Simulation summary

We ran G0W0 with the Bethe-Salpeter equation (from r2SCAN) on K2ZrWN4 [I-4, No. 82] and found that its calculated G0W0+BSE optical gap is 3.30 eV, its lowest G₀W₀-BSE excitation energy at Q = 0 is 3.34 eV and its calculated exciton binding energy included in the optical gap is 0.39 eV.
When LuHBr2 [P63/mmc] is calculated with G0W0 with the Bethe-Salpeter equation (from r2SCAN), the calculated G0W0+BSE optical gap is 5.17 eV, the lowest G₀W₀-BSE excitation energy at Q = 0 is 5.22 eV and the calculated exciton binding energy included in the optical gap is 0.42 eV.